DFT results

crystal; space group; method; bulk modulus B [GPa]
Ta2NbMo3; R-3m; r²SCAN; 231
Mn5Ni6Si; Immm; MACE-MPA-0 (machine-learned potential); 147
RbPbBi; P6_3mc; PBEsol; 19
Ta4Al23; P63/mmc; PBEsol; 104